formula	space group	functional	remark	enthalpy of formation [eV atom⁻¹]	observed
TiAl	Pnma	PBE	-	-0.4	TiAl (P4/mmm): formation enthalpy = -75 kJ/mol
rhombohedral NbSbBr	R3m, no. 160	PET-MAD-S 1.6 (machine-learned potential)	doubtful: it includes the strain energy of another functional's geometry	-0.4	-
tetragonal AgAuHgSiSe₄	I-4, no. 82	PET-OMAD-S (machine-learned potential)	-	-0.2	-
cubic Eu₂HgIn	Fm-3m, no. 225	r2SCAN	-	-0.6	-